First-principles data

Within transition-state theory on ωB97M-V//r2SCAN+rVV10, the reaction OH* + nPrCOOH → C4H7O2* + H2O (nPrCOOH = butanoic acid) on amorphous SiO2 with 4.1 OH per nm² (1.45 nm² cell, gas at 10 Pa) (remark: not checked against measurements; one patch of a glass that a learned potential made; the slab has a lower form) is found to have an activation energy from the local Arrhenius slope for gaseous product desorption at 250 °C of 0.46 eV and a log10(k_des/s⁻¹) of the gaseous product at 250 °C of 11.2. Within transition-state theory on rev-vdW-DF2//r2SCAN+rVV10, the reaction NH2* + triazole → C2H2N3* + NH3 (triazole = 1,2,4-triazole) on a-Si3N4 surface bearing 4.3 NH2 groups and 4.3 NH groups per nm² (1.16 nm² cell, gas at 10 Pa) (remark: not checked against measurements; its edge-sharing tetrahedra may be unusually reactive; one patch of a glass that a learned potential made; the slab has a lower form) is found to have an activation energy from the local Arrhenius slope for gaseous product desorption at 250 °C of 0.31 eV and a log10(k_des/s⁻¹) of the gaseous product at 250 °C of 11.8. The reaction O-H* + Ru(EtCp)2 → O-Ru(EtCp)* + EtCpH (Ru(EtCp)2 = bis(ethylcyclopentadienyl)ruthenium) at a full inhibitor layer of aniline (bound by aniline + OH* → C6H6N* + H2O; 4.2 per nm²), less one molecule per cell, on amorphous HfO2 with 6.7 OH per nm² (1.19 nm² cell, gas at 10 Pa) was studied in transition-state theory on rev-vdW-DF2//r2SCAN+rVV10 (remark: not checked against measurements; one patch of a glass that a learned potential made; with estimated vibrations), where its activation energy from the local Arrhenius slope for gaseous product desorption at 250 °C equals 0.61 eV and its log10(k_des/s⁻¹) of the gaseous product at 250 °C equals 12.9.